Simulation summary

At the Stillinger-Weber (force field) level, Cd3HgSTe3 in P3m1 (under uniaxial strain of -1.5% in the [11-20] direction) shows an energy relative to the unstrained cell of 1.270 meV/atom and a uniaxial stress, positive in tension of -0.855 GPa. According to PET-OMat-S (machine-learned potential), intermetallic NbNi2 in Immm has a bulk modulus of 186 GPa.